CrB-type ScSi, (100) in-plane biaxial strain of +3% by PET-OMAD-S (machine-learned potential) -> strain energy Es 19.47 meV/atom, mean in-plane normal stress in the tension-positive convention 5.584 GPa
ordered Hf0.75Zr0.25PdGe (Pm), (001) in-plane biaxial strain of -1% by PBE0 -> strain energy Es 3.279 meV/atom, mean in-plane normal stress in the tension-positive convention -3.132 GPa
chalcopyrite CuAlS2, (110) in-plane biaxial strain of -2% by MACE-MPA-0 (machine-learned potential) -> strain energy Es 6.632 meV/atom, mean in-plane normal stress in the tension-positive convention -2.831 GPa
K2PbCl4 (C2/m), (001) in-plane biaxial strain of +1.6%, no out-of-plane cell relaxation by PBEsol -> strain energy Es 0.980 meV/atom, mean in-plane normal stress in the tension-positive convention 0.569 GPa
tetragonal zircon BiVO4 (I4_1/amd), uniaxial strain ∥ [001]: +2.25% by PET-OMAD-S+D3(BJ) (machine-learned potential) -> strain energy Es 4.586 meV/atom, σ_uniaxial (tensile > 0) 4.532 GPa
PbSiGe6 (I-4), (110) in-plane biaxial strain of -2.25%, no out-of-plane cell relaxation by r2SCAN -> strain energy Es 14.00 meV/atom, mean in-plane normal stress in the tension-positive convention -4.074 GPa
Pt4CoAl5 (P4/mmm), sheared by +1.5% between the [001] and [100] axes by PET-OMat-S (machine-learned potential) -> strain energy Es 0.789 meV/atom, shearing stress (τ) 1.192 GPa
Fe5Pt4Ni (P4/mmm), uniaxial strain ∥ [001]: +0.75% by r2SCAN (remark: doubtful) -> strain energy Es 0.435 meV/atom
Ba3ZrTi2O9 (Pmm2), +3% biaxial strain in the (010) plane, other dimensions held by PBEsol -> strain energy Es 21.11 meV/atom, mean in-plane normal stress in the tension-positive convention 8.063 GPa
ordered Ge0.5Si0.5O2 (C222_1), (010) in-plane biaxial strain of +1% by PBEsol -> strain energy Es 0.065 meV/atom, mean in-plane normal stress in the tension-positive convention 0.441 GPa
Hg4SrAs2 (R-3m), -2.4% [11-20] uniaxial strain, lateral dimensions fixed by PBEsol (remark: doubtful) -> strain energy Es 3.473 meV/atom
TiSn3S8 (P3m1), +1% uniaxial strain along [1-100] by SevenNet-l3i5+D3(BJ) (machine-learned potential) -> strain energy Es 0.721 meV/atom, σ_uniaxial (tensile > 0) 1.058 GPa
Fe2AlB2 MAB phase, +3.6% [100] uniaxial strain, lateral dimensions fixed by CHGNet 0.3.0 (machine-learned potential) -> strain energy Es 8.773 meV/atom, σ_uniaxial (tensile > 0) 8.682 GPa
ZrNbFe2P2 (Pmn2_1), sheared by +3% between the [001] and [010] axes by r2SCAN -> strain energy Es 5.631 meV/atom, shearing stress (τ) 4.524 GPa
Bi2InO4F (C2/m), (001) in-plane biaxial strain of -1.6% by PBEsol+D3(BJ) -> strain energy Es 4.521 meV/atom, mean in-plane normal stress in the tension-positive convention -3.468 GPa
AgC4N3 (Ima2), (010) in-plane biaxial strain of +1.6% by r2SCAN+D3(BJ) -> strain energy Es 1.727 meV/atom, mean in-plane normal stress in the tension-positive convention 1.282 GPa